First-principles data

r²SCAN+rVV10 run on PdTeBr2 [P-1] finished: V/N = 26.8 Å³/atom
r²SCAN+rVV10 run on BiSb7Te12 [C2/m, monoclinic] finished: V/N = 33.1 Å³/atom
r2SCAN run on Ge2MoTi2 [P4/mbm, tetragonal] finished: V/N = 15.6 Å³/atom
r2SCAN run on HgP [Pa-3, cubic] finished: V/N = 22.6 Å³/atom
r2SCAN run on NiCu7 [Fm-3m] finished: V/N = 11.2 Å³/atom
r²SCAN+rVV10 run on Er2NiIn2Sn4 [Cmmm] finished: V/N = 23.2 Å³/atom
r2SCAN run on Sc2TiN3 [I4/mmm] finished: V/N = 10.7 Å³/atom
HSE06 run on ErZnAsO [P4/nmm] finished: V/N = 16.9 Å³/atom